Computed values

[r2SCAN+rVV10] H:3C-SiC(001) (2×1 reconstruction), reaction AlCH3(g) + H* → AlH(CH3)* (insertion in a surface bond) at a surface Si atom, 1.52 nm² cell: formed Al-Si bond length in the final state (FS) = 2.49 Å, formed Al-H bond length in the final state (FS) = 1.59 Å